Calculated properties

A Zn atom (bonded to 4 O; 2.85 Å from the defect) at interstitial H (charge +1; as a hydroxyl; nearest metals Zn at 2.3 Å, Zn at 2.4 Å, Zn at 2.8 Å, Zn at 2.8 Å and Zn at 2.8 Å) in amorphous In-Zn oxide (In:Zn = 1:5) was studied in r²SCAN (remark: such values missed their lab check; a learned potential made the glass), where its quadrupole coupling C_Q of ⁶⁷Zn equals -16.1 MHz and its field-gradient asymmetry η equals 0.69. Within r2SCAN with semicore states, a Zn atom (bonded to 5 O at 1.94 to 2.22 Å) in amorphous phase of In-Ga-Zn-O with 1:3:6 cation stoichiometry (defect-free, quenched sample 7) (remark: such values missed their lab check; a learned potential made the glass) is found to have a quadrupole coupling C_Q of ⁶⁷Zn of -17.5 MHz. Within HSE06 on r2SCAN geometries, a Zn atom (with a share of the trapped electrons; neighbours O at 1.96, 1.99 and 2.08 Å; nearest metal Zn at 2.44 Å; 1.65 Å from the defect) at an O vacancy (charge 0; the missing O was bonded to 3 Zn; nearest metals Zn at 1.5 Å, Zn at 1.7 Å, Zn at 1.7 Å, Zn at 2.9 Å and Zn at 3.2 Å) in amorphous indium zinc oxide with an atomic In:Zn ratio of 1:2 (remark: such values missed their lab check; a learned potential made the glass) is found to have a quadrupole coupling C_Q of ⁶⁷Zn of 17.3 MHz and a field-gradient asymmetry η of 0.88. Within LAK on r2SCAN geometries, a Zn atom (bonded to 4 O; 2.61 Å from the defect) at an O vacancy (charge +2; the missing O was bonded to 2 In and 1 Zn; nearest metals In at 2.3 Å, Zn at 2.6 Å, Zn at 2.8 Å, In at 2.9 Å and Zn at 3.2 Å) in amorphous phase of In-Ga-Zn-O with 2:1:2 cation stoichiometry (remark: such values missed their lab check; a learned potential made the glass; the sign means little, as η is near 1) is found to have a quadrupole coupling C_Q of ⁶⁷Zn of 19.1 MHz. Within r2SCAN with semicore states, a Zn atom (bonded to 4 O at 1.91 to 1.99 Å) in amorphous indium zinc oxide with an atomic In:Zn ratio of 1:3 (defect-free, quenched sample 6) (remark: such values missed their lab check; a learned potential made the glass) is found to have a quadrupole coupling C_Q of ⁶⁷Zn of 22.7 MHz. A Zn atom (bonded to 4 O; 3.40 Å from the defect) at interstitial H (charge -1; as H on metal; nearest metals Zn at 1.6 Å, Zn at 1.8 Å, Zn at 3.0 Å, Zn at 3.0 Å and Zn at 3.2 Å) in amorphous gallium zinc oxide with an atomic Ga:Zn ratio of 1:5 was studied in r²SCAN (remark: such values missed their lab check; a learned potential made the glass; usually not the lowest form at this charge; the sign means little, as η is near 1), where its quadrupole coupling C_Q of ⁶⁷Zn equals -24.6 MHz and its field-gradient asymmetry η equals 0.93. Within r2SCAN with semicore states, a Zn atom (bonded to 4 O at 1.93 to 1.99 Å) in amorphous phase of In-Ga-Zn-O with 2:1:3 cation stoichiometry (defect-free, quenched sample 3) (remark: such values missed their lab check; a learned potential made the glass) is found to have a quadrupole coupling C_Q of ⁶⁷Zn of 26.5 MHz. A Zn atom (bonded to 5 O; 3.92 Å from the defect) at an O vacancy holding one H (charge +1; as H on metal; the missing O was bonded to 1 Ga and 2 Zn; nearest metals Ga at 1.7 Å, Zn at 2.0 Å, Zn at 2.1 Å, Ga at 3.0 Å and Zn at 3.4 Å) in amorphous gallium zinc oxide with an atomic Ga:Zn ratio of 1:2 was studied in r²SCAN (remark: such values missed their lab check; a learned potential made the glass), where its quadrupole coupling C_Q of ⁶⁷Zn equals 26.1 MHz and its field-gradient asymmetry η equals 0.84.